DFT results

Within LAK on r2SCAN geometries, an In atom (bonded to 7 O; 3.68 Å from the defect) at interstitial H (charge -1; as H on metal; nearest metals Zn at 1.8 Å, Zn at 2.0 Å, Ga at 2.0 Å, Ga at 2.8 Å and Zn at 3.1 Å) in melt-quenched amorphous InGaZnO4 (quench rate 3 K/ps) (remark: such values missed their lab check, which had only other elements; a learned potential made the glass; usually not the lowest form at this charge) is found to have a quadrupole coupling C_Q of ¹¹⁵In of 153 MHz.